DFT results

a-InGaZnO<sub>4</sub> cooled at a rate of 270 × 10¹² K/s, 24 Zn atoms, defect-free, quenched sample 5; LAK on r²SCAN geometries (remark: such values missed their lab check; a learned potential made the glass); mean absolute ⁶⁷Zn NQCC (C_Q) over all Zn nuclei 22.8 MHz; mean absolute value of C_Q (e²qQ/h) for ⁶⁷Zn in the 21 ZnO4 polyhedra 22.8 MHz; mean absolute value of C_Q (e²qQ/h) for ⁶⁷Zn in the 3 ZnO5 polyhedra 23.3 MHz